DFT results

Our DFT code (r2SCAN-D4) predicts that AlPO$_{4}$ (framework type CAN) at T = 351 K and p = 8 bar (10% CF$_{4}$/N$_{2}$ mixture, pressure swing down to 0.02 bar) has a deliverable capacity of 0.638 mmol/g.
VASP (PBE-D3) gives SiO$_{2}$ (framework type CAN) at T = 338 K and p = 8 bar (10% CF$_{4}$/N$_{2}$ mixture, pressure swing down to 0.02 bar) a deliverable capacity of 0.270 mmol/g and a fraction released of 84.6 %.
VASP (rev-vdW-DF2) gives ATS-structured BPO$_{4}$ at a temperature of 400 K and a pressure of 8 bar (10% CF$_{4}$/N$_{2}$ mixture, pressure swing down to 0.02 bar) a deliverable capacity of 0.403 mmol/g.
VASP (rev-vdW-DF2) gives SiGeO$_{4}$-STF at T = 320 K and P = 4 bar (5% Cl$_{2}$/N$_{2}$ mixture, pressure swing down to 0.02 bar) a deliverable capacity of 0.430 mmol/g.